First-principles data

Crystal & Symmetry & Case & Method & Remark & Result \\
\hline
Sr2NiO4 & I4/mmm & (001) surface & r2SCAN & - & surface energy 0.60 J/m² \\
La5RuTl2 & Pbam & - & r2SCAN & - & volume 32.0 Å³ per atom \\
monoclinic ZrErSbO₅ & P2₁/c, #14 & - & r2SCAN+rVV10 & - & density 7.04 g/cm³; energy above competing phases 23 meV/atom \\
skutterudite FeAs₃ & - & - & r2SCAN & - & density 6.49 g/cm³; energy above competing phases 17 meV/atom; cohesive energy 3.40 eV/atom; states at Fermi level 0.11 per eV per atom \\
GeIr2O7 & P21/c & - & r2SCAN+rVV10 & - & density 9.38 g/cm³; energy above competing phases 60 meV/atom; cohesive energy 5.03 eV/atom; states at Fermi level 0.31 per eV per atom \\
Nb4C3N & P63/mmc & - & the RPA on the bulk modulus (on r2SCAN's orbitals) & - & bulk modulus by the RPA 310 GPa \\
orthorhombic CoReNb₂B₃ & Cmcm, #63 & - & r2SCAN & the magnetic order is undecided & largest atomic moment 0.24 μB; magnetisation 0.00 T; size of the spin polarisation at Fermi level 0.00 %; lead of parallel spins over the best other order -0.4 meV per magnetic atom \\
orthorhombic TcZn₂O₄ & C222₁, #20 & - & r2SCAN & - & bulk modulus 160 GPa \\
U3N5 & P-1 & - & r2SCAN & - & energy of formation -1.67 eV per atom \\
trigonal HfAl₂Se₅ & P3m1, #156 & - & r2SCAN+rVV10 & - & net moment 0.00 μB per atom \\
monoclinic WRh₃O₈ & P2, #3 & - & PBEsol & - & shear modulus 95.9 GPa; Young's modulus 254 GPa \\
Ca2La7Ni3N9 & C2/m & - & r2SCAN & - & largest atomic moment 0.58 μB; magnetisation 0.07 T; size of the spin polarisation at Fermi level 83 %; lead of parallel spins over the best other order 4 meV per magnetic atom \\